DFT results

Q: What does PET-OMat-S+D3(BJ) (machine-learned potential) give for monoclinic Cu2USr2S5 in #12?
A: The energy of formation is -1.5 eV per atom.

Task: estimate the r²SCAN result for orthorhombic Rh3RuOs2Ba3P6 in #22.
Answer: density 7.671 g/cm³, mean distance to the nearest neighbour 2.545 Å, lattice constant a 5.640 Å, lattice constant b 12.59 Å, lattice constant c 16.92 Å and mean distance from Ru to its 4 nearest neighbours 2.335 Å

Task: estimate the MACE-MPA-0 (machine-learned potential) result for hexagonal Rh5Cr in #189.
Answer: bulk modulus 259 GPa

Task: estimate the PBEsol result for monoclinic TiZrTe3 in #11.
Answer: lowest optical phonon at the zone centre (negative if imaginary) 63.81 cm⁻¹

Q: What does r²SCAN give for the (100) surface of TaCo2Al5 in I4/mmm (7.8 Å film)?
A: The mean distance to the nearest neighbour is 2.455 Å, the distance between the film's outermost nuclei is 5.987 Å and the shortest distance between two atoms is 2.332 Å.

Task: estimate the MS-PBEl result for a neutral Y vacancy (V_Y) (site 2 of 3) in rhombohedral Sc3Y5Sb8 in #166 (32-atom supercell, referenced to the pure elements) (remark: doubtful: it includes the strain energy of another functional's geometry).
Answer: defect formation energy 4.8 eV

Q: What does r²SCAN+rVV10 give for Ga substituting for Si in Ti2CSi in P63/mmc (1 in 8)?
A: The substitution energy is 0.1 eV.

Q: What does r²SCAN+rVV10 give for P substituting for O (4-fold site) in Ba4Ta2O9 in P63/m (1 in 18)?
A: The net spin moment of the cell is 1 μB.